* Nb10Si6C in P-31m: r2SCAN meta-GGA (remark: metallic, and in good metals electrons carry most of the heat) electronic thermal conductivity from the Wiedemann–Franz law at 300 K 16 W/(m·K), Pugh's ratio B/G 1.67, vl 7.34 km/s, shear sound velocity 4.24 km/s, mean acoustic wave velocity 4.71 km/s, ΘD 564 K, minimum lattice thermal conductivity κ_min 1.4 W/(m·K)
* Y3MgN in Pmmm: r2SCAN meta-GGA (remark: metallic, and in good metals electrons carry most of the heat) PBEsol Wiedemann-Franz electronic thermal conductivity κel at 300 K 19 W/(m·K), Pugh's ratio B/G 1.58, vl 5.13 km/s, shear sound velocity 3.01 km/s, mean acoustic wave velocity 3.33 km/s, ΘD 346 K, minimum lattice thermal conductivity κ_min 0.75 W/(m·K)
* Rh2InP in Pmmn: r2SCAN meta-GGA (remark: metallic, and in good metals electrons carry most of the heat) PBEsol Wiedemann-Franz electronic thermal conductivity κel at 300 K 49 W/(m·K), Pugh's ratio B/G 2.35, vl 5.27 km/s, shear sound velocity 2.75 km/s, mean acoustic wave velocity 3.08 km/s, ΘD 361 K, minimum lattice thermal conductivity κ_min 0.93 W/(m·K)
* HfPd in Cmcm: r2SCAN meta-GGA (remark: metallic, and in good metals electrons carry most of the heat) electronic thermal conductivity from the Wiedemann–Franz law at 300 K 20 W/(m·K), Pugh's ratio B/G 4.66, vl 4.00 km/s, shear sound velocity 1.64 km/s, mean acoustic wave velocity 1.85 km/s, ΘD 209 K, minimum lattice thermal conductivity κ_min 0.58 W/(m·K)
* FePd2 in I4/mmm: r2SCAN meta-GGA (remark: metallic, and in good metals electrons carry most of the heat) PBEsol Wiedemann-Franz electronic thermal conductivity κel at 300 K 320 W/(m·K), Pugh's ratio B/G 2.84, vl 4.98 km/s, shear sound velocity 2.44 km/s, mean acoustic wave velocity 2.74 km/s, ΘD 337 K, minimum lattice thermal conductivity κ_min 0.94 W/(m·K)
* CaCu5 in P6/mmm: r2SCAN meta-GGA (remark: metallic, and in good metals electrons carry most of the heat) electronic thermal conductivity from the Wiedemann–Franz law at 300 K 120 W/(m·K), Pugh's ratio B/G 2.42, vl 4.90 km/s, shear sound velocity 2.53 km/s, mean acoustic wave velocity 2.83 km/s, ΘD 344 K, minimum lattice thermal conductivity κ_min 0.92 W/(m·K)
* CaZn3Al4 in P4/mmm: r2SCAN meta-GGA (remark: metallic, and in good metals electrons carry most of the heat) electronic thermal conductivity from the Wiedemann–Franz law at 300 K 71 W/(m·K), Pugh's ratio B/G 1.66, vl 5.77 km/s, shear sound velocity 3.34 km/s, mean acoustic wave velocity 3.70 km/s, ΘD 418 K, minimum lattice thermal conductivity κ_min 0.99 W/(m·K)
* V2B3 in Cmcm: r2SCAN meta-GGA (remark: metallic, and in good metals electrons carry most of the heat) electronic thermal conductivity from the Wiedemann–Franz law at 300 K 56 W/(m·K), Pugh's ratio B/G 1.16, vl 10.8 km/s, shear sound velocity 6.83 km/s, mean acoustic wave velocity 7.51 km/s, ΘD 1108 K, minimum lattice thermal conductivity κ_min 3.3 W/(m·K)
* LaCu2Ga3 in P6/mmm: r2SCAN meta-GGA (remark: metallic, and in good metals electrons carry most of the heat) electronic thermal conductivity from the Wiedemann–Franz law at 300 K 46 W/(m·K), Pugh's ratio B/G 1.83, vl 4.69 km/s, shear sound velocity 2.63 km/s, mean acoustic wave velocity 2.93 km/s, ΘD 337 K, minimum lattice thermal conductivity κ_min 0.83 W/(m·K)
* Nd2Zn17 in R-3m: r2SCAN meta-GGA (remark: metallic, and in good metals electrons carry most of the heat) electronic thermal conductivity from the Wiedemann–Franz law at 300 K 41 W/(m·K), Pugh's ratio B/G 1.46, vl 4.78 km/s, shear sound velocity 2.86 km/s, mean acoustic wave velocity 3.16 km/s, ΘD 375 K, minimum lattice thermal conductivity κ_min 0.92 W/(m·K)
* Zr5In3B in P6_3/mcm: r2SCAN meta-GGA (remark: metallic, and in good metals electrons carry most of the heat) PBEsol Wiedemann-Franz electronic thermal conductivity κel at 300 K 10 W/(m·K), Pugh's ratio B/G 1.55, vl 5.12 km/s, shear sound velocity 3.01 km/s, mean acoustic wave velocity 3.34 km/s, ΘD 362 K, minimum lattice thermal conductivity κ_min 0.82 W/(m·K)
* Sc2Ni2Ge3 in Cmcm: r2SCAN meta-GGA (remark: metallic, and in good metals electrons carry most of the heat) electronic thermal conductivity from the Wiedemann–Franz law at 300 K 12 W/(m·K), Pugh's ratio B/G 1.63, vl 5.96 km/s, shear sound velocity 3.46 km/s, mean acoustic wave velocity 3.84 km/s, ΘD 457 K, minimum lattice thermal conductivity κ_min 1.1 W/(m·K)
* TiTaAlC in P-6m2: r2SCAN meta-GGA (remark: metallic, and in good metals electrons carry most of the heat) electronic thermal conductivity from the Wiedemann–Franz law at 300 K 35 W/(m·K), Pugh's ratio B/G 1.35, vl 6.69 km/s, shear sound velocity 4.09 km/s, mean acoustic wave velocity 4.51 km/s, ΘD 557 K, minimum lattice thermal conductivity κ_min 1.4 W/(m·K)
* Ca2ZnSi in Amm2: r2SCAN meta-GGA (remark: metallic, and in good metals electrons carry most of the heat) electronic thermal conductivity from the Wiedemann–Franz law at 300 K 21 W/(m·K), Pugh's ratio B/G 1.41, vl 5.52 km/s, shear sound velocity 3.34 km/s, mean acoustic wave velocity 3.69 km/s, ΘD 375 K, minimum lattice thermal conductivity κ_min 0.79 W/(m·K)
* Y3Sc2Cu3 in Immm: r2SCAN meta-GGA (remark: metallic, and in good metals electrons carry most of the heat) electronic thermal conductivity from the Wiedemann–Franz law at 300 K 14 W/(m·K), Pugh's ratio B/G 1.85, vl 4.72 km/s, shear sound velocity 2.64 km/s, mean acoustic wave velocity 2.94 km/s, ΘD 314 K, minimum lattice thermal conductivity κ_min 0.71 W/(m·K)
* NdRh2P2 in P4/nmm: r2SCAN meta-GGA (remark: metallic, and in good metals electrons carry most of the heat) electronic thermal conductivity from the Wiedemann–Franz law at 300 K 15 W/(m·K), Pugh's ratio B/G 2.30, vl 5.67 km/s, shear sound velocity 2.98 km/s, mean acoustic wave velocity 3.33 km/s, ΘD 389 K, minimum lattice thermal conductivity κ_min 1.0 W/(m·K)
* Zr4N3 in I4/mmm: r2SCAN meta-GGA (remark: metallic, and in good metals electrons carry most of the heat) electronic thermal conductivity from the Wiedemann–Franz law at 300 K 16 W/(m·K), Pugh's ratio B/G 2.52, vl 6.90 km/s, shear sound velocity 3.52 km/s, mean acoustic wave velocity 3.94 km/s, ΘD 488 K, minimum lattice thermal conductivity κ_min 1.3 W/(m·K)
* ZrNiP in P-6m2: r2SCAN meta-GGA (remark: metallic, and in good metals electrons carry most of the heat) electronic thermal conductivity from the Wiedemann–Franz law at 300 K 17 W/(m·K), Pugh's ratio B/G 1.79, vl 6.88 km/s, shear sound velocity 3.89 km/s, mean acoustic wave velocity 4.33 km/s, ΘD 526 K, minimum lattice thermal conductivity κ_min 1.4 W/(m·K)
* Ru5Si3 in Pbam: r2SCAN meta-GGA (remark: metallic, and in good metals electrons carry most of the heat) electronic thermal conductivity from the Wiedemann–Franz law at 300 K 9.7 W/(m·K), Pugh's ratio B/G 2.20, vl 6.73 km/s, shear sound velocity 3.58 km/s, mean acoustic wave velocity 4.00 km/s, ΘD 508 K, minimum lattice thermal conductivity κ_min 1.4 W/(m·K)
* V5Ge in Cmmm: r2SCAN meta-GGA (remark: metallic, and in good metals electrons carry most of the heat) electronic thermal conductivity from the Wiedemann–Franz law at 300 K 15 W/(m·K), Pugh's ratio B/G 2.31, vl 6.25 km/s, shear sound velocity 3.27 km/s, mean acoustic wave velocity 3.66 km/s, ΘD 459 K, minimum lattice thermal conductivity κ_min 1.3 W/(m·K)
* ScFe4Al8 in I4/mmm: r2SCAN meta-GGA (remark: metallic, and in good metals electrons carry most of the heat) PBEsol Wiedemann-Franz electronic thermal conductivity κel at 300 K 35 W/(m·K), Pugh's ratio B/G 1.36, vl 7.46 km/s, shear sound velocity 4.54 km/s, mean acoustic wave velocity 5.02 km/s, ΘD 618 K, minimum lattice thermal conductivity κ_min 1.6 W/(m·K)
* Y3Mg3PdSi2 in P-62m: r2SCAN meta-GGA (remark: metallic, and in good metals electrons carry most of the heat) electronic thermal conductivity from the Wiedemann–Franz law at 300 K 17 W/(m·K), Pugh's ratio B/G 1.45, vl 5.86 km/s, shear sound velocity 3.52 km/s, mean acoustic wave velocity 3.89 km/s, ΘD 417 K, minimum lattice thermal conductivity κ_min 0.93 W/(m·K)
* CaNi3AgB in P6/mmm: r2SCAN meta-GGA (remark: metallic, and in good metals electrons carry most of the heat) electronic thermal conductivity from the Wiedemann–Franz law at 300 K 63 W/(m·K), Pugh's ratio B/G 2.23, vl 5.42 km/s, shear sound velocity 2.87 km/s, mean acoustic wave velocity 3.21 km/s, ΘD 401 K, minimum lattice thermal conductivity κ_min 1.1 W/(m·K)
* Hf2AlC MAX phase: r2SCAN meta-GGA (remark: metallic, and in good metals electrons carry most of the heat) electronic thermal conductivity from the Wiedemann–Franz law at 300 K 47 W/(m·K), Pugh's ratio B/G 1.27, vl 5.46 km/s, shear sound velocity 3.39 km/s, mean acoustic wave velocity 3.73 km/s, ΘD 436 K, minimum lattice thermal conductivity κ_min 1.0 W/(m·K)